Calculated properties

* CaZn7O8 (P3m1), +0.75% (10-10) biaxial strain: HSE06 hybrid DFT calculated E_gap 2.8 eV
* CoMnO3 (R3): PBEsol+SOC total magnetic moment per atom 0.4 μ_B/atom; vs lab value: CoMnO3 (ilmenite, R-3): saturation moment per atom 0.144 μB (extrapolated to 0 K and infinite field)
* Cu3InSnSe2 (R-3m): DFT (PBEsol) electronic DOS in a window of about ±0.2 eV centered on the Fermi energy 0.465 states/eV per atom, VRH shear modulus G 21.29 GPa, polycrystalline Young's modulus (Hill) 56.58 GPa, single-crystal elastic constant C11 73.26 GPa, single-crystal elastic constant C12 41.54 GPa, single-crystal elastic constant C13 38.27 GPa
* AgScS2 (P-4m2): HSE06 hybrid DFT heat of formation -1.3 eV atom⁻¹
* SrPdAs (P6_3/mmc), using the SrPdP cell parameters: optB88-vdW (remark: without LO-TO splitting) maximum zone-center phonon frequency (no LO-TO splitting) 269 cm⁻¹
* MgHfNi2 (Fm-3m): HSE06 hybrid DFT minimum optical phonon frequency ω_min at the Γ point (imaginary modes negative) 125.1 cm⁻¹
* Y3Co2Ga (P4/mmm), -2.25% (001) biaxial strain: SevenNet-l3i5 (machine-learned potential) minimum optical phonon frequency ω_min at the Γ point (imaginary modes negative) 25.82 cm⁻¹
* Hf3TaO (Pm-3m): DFT (PBEsol) minimum optical phonon frequency ω_min at the Γ point (imaginary modes negative) 116.5 cm⁻¹
* LaYGaAl (Amm2): MACE-MPA-0 (machine-learned potential) K0 42 GPa
* Ag3PoF (Pm-3m): PBEsol+SOC electronic DOS in a window of about ±0.4 eV centered on the Fermi energy 0.232 states/eV per atom
* Lu2Zr2Ag (I4/mmm): DFT (PBEsol) K0 81 GPa
* AsNO (I2_12_12_1): r2SCAN meta-GGA volume per atom 15 A^3/atom
* Y3ZnGa3Ge2 (P-62m): HSE06 hybrid DFT (remark: doubtful: it includes the strain energy of another functional's geometry) heat of formation -0.7 eV atom⁻¹
* ThCdNAs (R-3m), +1.5% axial strain in the [11-20] direction: HSE06 hybrid DFT minimum optical phonon frequency ω_min at the Γ point (imaginary modes negative) 63.20 cm⁻¹
* Na3LiCl2I2 (C2): DFT-LDA electron band mass 0.38 mₑ
* mercury telluride (P3_221), +1% (11-20) biaxial strain: AM05 strain energy per atom 1.272 meV per atom, average in-plane stress (σxx + σyy)/2 (tensile > 0) 0.754 GPa